Calculated properties

CuAl2 (space group I4/mcm), Cr on Al's site, rich limits set by the pure elements or spontaneous vacancies, ignoring other compounds
functional: DFT-r2SCAN
remark: not checked against measurements
solution energy of Cr under Cu-rich conditions, relative to bulk Cr: 0.26 eV
solution energy of Cr under Al-rich conditions, relative to bulk Cr: 0.50 eV

cubic RuAl (space group Pm-3m, cubic), Sn_{Ru}
functional: RPBE on r2SCAN geometries
remark: not checked against measurements; may not be converged with the cell's size
dissolution energy of Sn with elemental bulk Sn and Ru as reference states: 1.24 eV